Simulation summary

With EAM (force field), we obtain for Ti3W (space group Fm-3m) (remark: doubtful: the cell and its end members may not have kept one structure) a mixing energy relative to W and Ti in the Im-3m structure of 159.5 meV per atom.